## orthorhombic AgO3Sr2 in Immm, No. 71
DFT-r2SCAN results
average Bader volume per Ag atom: 16.8 Å³
average Bader volume per Sr atom: 16.6 Å³
average Bader volume per O atom: 14.6 Å³

## As12CaFe4 skutterudite
DFT-r2SCAN results
average Bader volume per Ca atom: 13.1 Å³
average Bader volume per Fe atom: 11.2 Å³
average Bader volume per As atom: 19.1 Å³

## tetragonal BaCoCuO5Y in P4mm, No. 99
r2SCAN+U results
average Bader volume per Ba atom: 21.9 Å³
average Bader volume per Y atom: 11.9 Å³
average Bader volume per Cu atom: 9.8 Å³
average Bader volume per Co atom: 8.6 Å³
average Bader volume per O atom: 12.4 Å³

## Ba4Sb4Se11 in Pnnm
r2SCAN+rVV10 results
average Bader volume per Ba atom: 27.6 Å³
average Bader volume per Sb atom: 24.6 Å³
average Bader volume per Se atom: 33.4 Å³

## monoclinic BiS2Zr in C2/c, No. 15
DFT-r2SCAN results
average Bader volume per Bi atom: 33.3 Å³
average Bader volume per Zr atom: 12.8 Å³
average Bader volume per S atom: 26.0 Å³

## triclinic CoO5PZn in P-1, No. 2
r2SCAN+U results
average Bader volume per Zn atom: 10.1 Å³
average Bader volume per Co atom: 7.7 Å³
average Bader volume per P atom: 2.8 Å³
average Bader volume per O atom: 13.1 Å³

## tetragonal AuGa3Ge4Sr2 in P-4m2, No. 115
DFT-r2SCAN results
average Bader volume per Sr atom: 19.4 Å³
average Bader volume per Au atom: 25.7 Å³
average Bader volume per Ga atom: 19.2 Å³
average Bader volume per Ge atom: 23.5 Å³

## Ca2ZnSnO5 in Cmc21
DFT-r2SCAN results
average Bader volume per Ca atom: 11.8 Å³
average Bader volume per Zn atom: 10.3 Å³
average Bader volume per Sn atom: 10.3 Å³
average Bader volume per O atom: 13.9 Å³

## trigonal AsNiO6V in P-31c, No. 163
r2SCAN+U results
average Bader volume per Ni atom: 9.2 Å³
average Bader volume per V atom: 6.1 Å³
average Bader volume per As atom: 5.7 Å³
average Bader volume per O atom: 11.3 Å³

## tetragonal AlGa2PdY in I-4m2, No. 119
DFT-r2SCAN results
average Bader volume per Y atom: 16.2 Å³
average Bader volume per Pd atom: 22.2 Å³
average Bader volume per Ga atom: 21.3 Å³
average Bader volume per Al atom: 9.5 Å³

## tetragonal AuCuH6Rb2 in I4/mmm, No. 139
DFT-r2SCAN results
average Bader volume per Rb atom: 26.2 Å³
average Bader volume per Cu atom: 19.1 Å³
average Bader volume per Au atom: 26.0 Å³
average Bader volume per H atom: 8.9 Å³

## monoclinic C3Hf6N2O in C2/m, No. 12
DFT-r2SCAN results
average Bader volume per Hf atom: 11.3 Å³
average Bader volume per C atom: 13.5 Å³
average Bader volume per O atom: 11.7 Å³
average Bader volume per N atom: 12.7 Å³

## C16H22N4NiO10S2 in P-1
r2SCAN+rVV10 results
average Bader volume per N atom: 13.6 Å³
average Bader volume per H atom: 4.2 Å³
average Bader volume per Ni atom: 9.1 Å³
average Bader volume per C atom: 10.6 Å³
average Bader volume per O atom: 17.3 Å³
average Bader volume per S atom: 5.1 Å³

## Li2SrSiSe4 in I-42m
DFT-r2SCAN results
average Bader volume per Li atom: 4.0 Å³
average Bader volume per Sr atom: 20.1 Å³
average Bader volume per Si atom: 7.9 Å³
average Bader volume per Se atom: 38.4 Å³

## monoclinic Na3NbO4 in C2/m, No. 12
DFT-r2SCAN results
average Bader volume per Na atom: 8.0 Å³
average Bader volume per Nb atom: 9.3 Å³
average Bader volume per O atom: 15.9 Å³

## orthorhombic GeNa2OS2 in Cmc2_1, No. 36
DFT-r2SCAN results
average Bader volume per Na atom: 9.7 Å³
average Bader volume per Ge atom: 10.9 Å³
average Bader volume per O atom: 16.9 Å³
average Bader volume per S atom: 38.8 Å³

## triclinic AgCl6Li2Ni in P1, No. 1
r2SCAN+U results
average Bader volume per Li atom: 3.7 Å³
average Bader volume per Ag atom: 17.0 Å³
average Bader volume per Ni atom: 10.2 Å³
average Bader volume per Cl atom: 27.6 Å³

## ZnTiN2 in I-42d
DFT-r2SCAN results
average Bader volume per Zn atom: 10.9 Å³
average Bader volume per Ti atom: 8.4 Å³
average Bader volume per N atom: 14.3 Å³

## tetragonal BaF8SrZn2 in I-4, No. 82
DFT-r2SCAN results
average Bader volume per Ba atom: 23.1 Å³
average Bader volume per Sr atom: 16.4 Å³
average Bader volume per Zn atom: 10.5 Å³
average Bader volume per F atom: 15.6 Å³

## monoclinic CuLaSe2 in P2_1/c, No. 14
r2SCAN+rVV10 results
average Bader volume per La atom: 21.9 Å³
average Bader volume per Cu atom: 14.3 Å³
average Bader volume per Se atom: 28.8 Å³

## tetragonal Al3Co2Ru in P4/mmm, No. 123
DFT-r2SCAN results
average Bader volume per Co atom: 17.7 Å³
average Bader volume per Ru atom: 21.6 Å³
average Bader volume per Al atom: 5.1 Å³

## tetragonal B2Ir5Sc2Ti in P4/mbm, No. 127
DFT-r2SCAN results
average Bader volume per Sc atom: 9.4 Å³
average Bader volume per Ti atom: 8.7 Å³
average Bader volume per Ir atom: 19.0 Å³
average Bader volume per B atom: 6.8 Å³

## rhombohedral CdMgPo2 in R3m, No. 160
r2SCAN+rVV10 results
average Bader volume per Mg atom: 8.4 Å³
average Bader volume per Cd atom: 26.5 Å³
average Bader volume per Po atom: 56.6 Å³

## Y2Cu2Au in P4/mbm
DFT-r2SCAN results
average Bader volume per Y atom: 15.6 Å³
average Bader volume per Cu atom: 19.4 Å³
average Bader volume per Au atom: 29.3 Å³